Ba₃Ag₃Au₂ [No. 63] by r2SCAN, intrinsic part, bands filled at 300 K -> SHC for spin along the spin-current direction (r2SCAN) 69 ħ/e S/cm, spin Hall conductivity σ_SH from the r2SCAN meta-GGA 243 ħ/e S/cm
LaGeBi [No. 63] by r2SCAN, intrinsic part, bands filled at 300 K -> SHC for spin along the spin-current direction (r2SCAN) 58 ħ/e S/cm, spin Hall conductivity σ_SH from the r2SCAN meta-GGA -185 ħ/e S/cm
HfTi₅N₄ [No. 12] by r2SCAN, intrinsic part, bands filled at 300 K -> SHC for spin along the spin-current direction (r2SCAN) 56 ħ/e S/cm, spin Hall conductivity σ_SH from the r2SCAN meta-GGA -81 ħ/e S/cm
CdI2-type GeI2 [P-3m1] by r2SCAN, intrinsic part, bands filled at 300 K -> SHC for spin along the spin-current direction (r2SCAN) 1 ħ/e S/cm, spin Hall conductivity σ_SH from the r2SCAN meta-GGA -6 ħ/e S/cm
Tl2SnTe5 [I4/mcm] by r2SCAN, intrinsic part, bands filled at 300 K -> SHC for spin along the spin-current direction (r2SCAN) 10 ħ/e S/cm, spin Hall conductivity σ_SH from the r2SCAN meta-GGA 29 ħ/e S/cm
Pt₂B [No. 194] by r2SCAN, intrinsic part, bands filled at 300 K -> SHC for spin along the spin-current direction (r2SCAN) 775 ħ/e S/cm, spin Hall conductivity σ_SH from the r2SCAN meta-GGA 1041 ħ/e S/cm
W₂CoB₂ [No. 71] by r2SCAN, intrinsic part, bands filled at 300 K -> SHC for spin along the spin-current direction (r2SCAN) 72 ħ/e S/cm, spin Hall conductivity σ_SH from the r2SCAN meta-GGA -221 ħ/e S/cm
Ta₃GaC₂ [No. 194] by r2SCAN, intrinsic part, bands filled at 300 K -> SHC for spin along the spin-current direction (r2SCAN) 267 ħ/e S/cm, spin Hall conductivity σ_SH from the r2SCAN meta-GGA -555 ħ/e S/cm
Hf₃AlC [No. 63] by r2SCAN, intrinsic part, bands filled at 300 K -> SHC for spin along the spin-current direction (r2SCAN) 24 ħ/e S/cm, spin Hall conductivity σ_SH from the r2SCAN meta-GGA -133 ħ/e S/cm
Li5Mg2Ag5 [C2/m] by r2SCAN, intrinsic part, bands filled at 300 K (remark: two meshes differ by 54) -> SHC for spin along the spin-current direction (r2SCAN) 102 ħ/e S/cm
Hf₂Bi [No. 12] by r2SCAN, intrinsic part, bands filled at 300 K -> SHC for spin along the spin-current direction (r2SCAN) 307 ħ/e S/cm, spin Hall conductivity σ_SH from the r2SCAN meta-GGA -382 ħ/e S/cm
YTeSe [No. 63] by r2SCAN, intrinsic part, bands filled at 300 K (remark: two meshes differ by 40) -> SHC for spin along the spin-current direction (r2SCAN) 40 ħ/e S/cm
Sr₂Rh₂Zn [No. 71] by r2SCAN, intrinsic part, bands filled at 300 K -> SHC for spin along the spin-current direction (r2SCAN) 183 ħ/e S/cm, spin Hall conductivity σ_SH from the r2SCAN meta-GGA 272 ħ/e S/cm
Os₂Be₂Al [No. 127] by r2SCAN, intrinsic part, bands filled at 300 K (remark: without its moments) -> SHC for spin along the spin-current direction (r2SCAN) 157 ħ/e S/cm, spin Hall conductivity σ_SH from the r2SCAN meta-GGA 100 ħ/e S/cm
Ta2AlC MAX phase [P63/mmc] by r2SCAN, intrinsic part, bands filled at 300 K -> SHC for spin along the spin-current direction (r2SCAN) 91 ħ/e S/cm, spin Hall conductivity σ_SH from the r2SCAN meta-GGA -429 ħ/e S/cm
Mo₃NiB₃ [No. 63] by r2SCAN, intrinsic part, bands filled at 300 K -> SHC for spin along the spin-current direction (r2SCAN) 125 ħ/e S/cm, spin Hall conductivity σ_SH from the r2SCAN meta-GGA -178 ħ/e S/cm
YSc2 [R-3m] by r2SCAN, intrinsic part, bands filled at 300 K (remark: without its moments) -> SHC for spin along the spin-current direction (r2SCAN) 33 ħ/e S/cm, spin Hall conductivity σ_SH from the r2SCAN meta-GGA 132 ħ/e S/cm
Sb3Se4 [C2/m] by r2SCAN, intrinsic part, bands filled at 300 K -> SHC for spin along the spin-current direction (r2SCAN) 28 ħ/e S/cm, spin Hall conductivity σ_SH from the r2SCAN meta-GGA 25 ħ/e S/cm
Bi4As3Se [Pm] by r2SCAN, intrinsic part, bands filled at 300 K -> SHC for spin along the spin-current direction (r2SCAN) 148 ħ/e S/cm, spin Hall conductivity σ_SH from the r2SCAN meta-GGA 286 ħ/e S/cm
LaMgGa [No. 189] by r2SCAN, intrinsic part, bands filled at 300 K -> SHC for spin along the spin-current direction (r2SCAN) 21 ħ/e S/cm, spin Hall conductivity σ_SH from the r2SCAN meta-GGA -6 ħ/e S/cm
KPtAg [No. 74] by r2SCAN, intrinsic part, bands filled at 300 K -> SHC for spin along the spin-current direction (r2SCAN) 64 ħ/e S/cm, spin Hall conductivity σ_SH from the r2SCAN meta-GGA 75 ħ/e S/cm
HfMoN [No. 129] by r2SCAN, intrinsic part, bands filled at 300 K -> SHC for spin along the spin-current direction (r2SCAN) 59 ħ/e S/cm, spin Hall conductivity σ_SH from the r2SCAN meta-GGA -64 ħ/e S/cm